Simulation summary

Within r2SCAN+SOC, a neutral Nb-on-Zr antisite in ZrNbRu2 (P4/mmm) (32-atom cell) is found to have a density of states N(E) averaged over approximately EF ± 0.4 eV of 0.796 states/eV per atom.

Within r2SCAN+SOC, the point defect Mo(Hf) (site 2 of 3) in C2Hf3N4Ti3 (P3m1) (1-in-12 replacement) is found to have a density of states N(E) averaged over approximately EF ± 0.4 eV of 0.293 states/eV per atom.

Within GGA-PBEsol, the point defect Co(Ir) in Al3Ir (P6_3/mmc) (dopant: Co, 25%) is found to have a density of states N(E) averaged over approximately EF ± 0.4 eV of 0.241 states/eV per atom.

The point defect B(C) in CIn2OTi4 (P-3m1) (1-in-4 replacement) was studied in mBEEF, where its density of states N(E) averaged over approximately EF ± 0.4 eV equals 0.584 states/eV per atom.

A neutral Al vacancy (site 1 of 3) in Ca2YAl9 (R-3m) (48-atom cell) was studied in MS0, where its density of states N(E) averaged over approximately EF ± 0.4 eV equals 0.393 states/eV per atom.

Within optPBE-vdW, the point defect Ge(Al) (14-fold site) in Al3V2 (C2/m) (dopant: Ge, 11.1%) (remark: doubtful: the average over energy may be far from the value at the Fermi level itself, and can even change the other way) is found to have a density of states N(E) averaged over approximately EF ± 0.4 eV of 0.523 states/eV per atom.

Within r2SCAN+SOC, the point defect V(Hf)× (next to 6 N) in CHf2N5Nb4 (P3m1) (48-atom supercell) is found to have a density of states N(E) averaged over approximately EF ± 0.4 eV of 0.235 states/eV per atom.

CaAu2AgZn2 (P-3m1) was studied in HISS, where its density of states N(E) averaged over approximately EF ± 0.4 eV equals 0.316 states/eV per atom.

Within r2SCAN+rVV10, the point defect Zn(Co) in B2CoFeNi2 (Cm) (1-in-6 replacement) is found to have a density of states N(E) averaged over approximately EF ± 0.4 eV of 0.613 states/eV per atom, a DOS spin polarization near EF of -55.83 %, a total magnetic moment per cell of 23.72 Bohr magnetons and a largest local magnetic moment (spin contribution) of 2.536 Bohr magnetons.

A neutral Sc vacancy (6-fold site) in Sc6InS4 (P21/m) (44-atom cell) was studied in HSE, where its density of states N(E) averaged over approximately EF ± 0.4 eV equals 0.402 states/eV per atom.

Au4Cd4Ti3Zr5 (Pm) was studied in LDA, where its density of states N(E) averaged over approximately EF ± 0.4 eV equals 0.761 states/eV per atom.

Within HSE, the point defect Ge(Au) in tetra-auricupride (AuCu) (dopant: Ge, 6.25%) (remark: doubtful: it relaxed to a cell whose proportions differ from the given one's by over 8%) is found to have a density of states N(E) averaged over approximately EF ± 0.4 eV of 0.232 states/eV per atom.

Fe2AlGe (P4/mmm) was studied in HSE, where its density of states N(E) averaged over approximately EF ± 0.4 eV equals 0.296 states/eV per atom, its DOS spin polarization near EF equals -67.21 % and its largest local magnetic moment (spin contribution) equals 0.468 Bohr magnetons.

Within HSE, Hf substituting for V (next to 3 Ge and 7 Si) in V2Mo2Ge3Si5 (Amm2) (1 in 6) is found to have a density of states N(E) averaged over approximately EF ± 0.4 eV of 0.257 states/eV per atom.

Within LDA, the point defect Cd(Al) in purple plague (Al2Au) (Fm-3m) (1-in-16 replacement) is found to have a density of states N(E) averaged over approximately EF ± 0.4 eV of 0.301 states/eV per atom.

Within HSE, a neutral S vacancy (4-fold site) in V4PdS8 (I-4m2) (26-atom cell) is found to have a density of states N(E) averaged over approximately EF ± 0.4 eV of 0.139 states/eV per atom, a DOS spin polarization near EF of 76.86 %, a total magnetic moment per cell of 10 Bohr magnetons and a largest local magnetic moment (spin contribution) of 1.685 Bohr magnetons.

CoLa6PtRh2 (R3) was studied in GGA-PBEsol, where its density of states N(E) averaged over approximately EF ± 0.4 eV equals 0.751 states/eV per atom.

A neutral Mg-on-Ir antisite (4-fold site) in Mg2Ir5AlB2 (P4/mbm) (40-atom cell) was studied in HISS, where its density of states N(E) averaged over approximately EF ± 0.4 eV equals 0.171 states/eV per atom.

Within r2SCAN+rVV10+SOC, Ag3In4Sn (P3m1) (remark: doubtful) is found to have a density of states N(E) averaged over approximately EF ± 0.4 eV of 0.357 states/eV per atom.

Within HLE17, the point defect O(i)× in Al2O9SnSr3 (P-3m1) (45-atom supercell) is found to have a density of states N(E) averaged over approximately EF ± 0.4 eV of 0.534 states/eV per atom.

Within vdW-DF2, the point defect Hf(Ca) in Ba3Ca (C2/m) (1-in-8 replacement) is found to have a density of states N(E) averaged over approximately EF ± 0.4 eV of 1.778 states/eV per atom.

AgIn3Ir2Y3 (P31m) was studied in mTASK, where its density of states N(E) averaged over approximately EF ± 0.4 eV equals 0.525 states/eV per atom.

Within rVV10, the point defect V(Ge)× (site 2 of 2) in Ge2Sc2Te5 (R3m) (36-atom supercell) is found to have a density of states N(E) averaged over approximately EF ± 0.4 eV of 0.306 states/eV per atom.

The point defect V(Ta)× in InNb6Ta (Pm-3) (32-atom supercell) was studied in r2SCAN+D3(BJ)-ATM, where its density of states N(E) averaged over approximately EF ± 0.4 eV equals 1.035 states/eV per atom.

Within HSE, a neutral Ti interstitial in HfTiSi (Pnma) (24-atom cell) is found to have a density of states N(E) averaged over approximately EF ± 0.4 eV of 0.573 states/eV per atom.

W substituting for Fe in MnFe2Si (Fm-3m) (1 in 16) was studied in GGA-PBEsol, where its density of states N(E) averaged over approximately EF ± 0.4 eV equals 0.786 states/eV per atom, its DOS spin polarization near EF equals 74.48 %, its total magnetic moment per cell equals 22.04 Bohr magnetons and its largest local magnetic moment (spin contribution) equals 2.417 Bohr magnetons.

Within GGA-PBEsol, CFeGaMn2 (P4/mmm) is found to have a density of states N(E) averaged over approximately EF ± 0.4 eV of 0.835 states/eV per atom, a DOS spin polarization near EF of -25.03 % and a largest local magnetic moment (spin contribution) of 1.213 Bohr magnetons.

The point defect V(Al)× (site 3 of 3) in Al6CuTi7 (P2/m) (28-atom supercell) was studied in HSE, where its density of states N(E) averaged over approximately EF ± 0.4 eV equals 0.661 states/eV per atom.

Within HSE, the point defect S(P) in P3Pd (Im-3) (1-in-24 replacement) is found to have a density of states N(E) averaged over approximately EF ± 0.4 eV of 0.300 states/eV per atom.

Within GGA-PBEsol, the point defect C(Al)× in AlC3Zr4 (P6_3/mmc) (48-atom supercell) is found to have a density of states N(E) averaged over approximately EF ± 0.4 eV of 0.278 states/eV per atom.

The point defect V(Si)× in Sc3Si2 (P4/mbm) (30-atom supercell) was studied in GGA-PBEsol, where its density of states N(E) averaged over approximately EF ± 0.4 eV equals 0.970 states/eV per atom.

Within optB88-vdW, Ba4ZnIn2 (I4/mmm) is found to have a density of states N(E) averaged over approximately EF ± 0.4 eV of 0.922 states/eV per atom.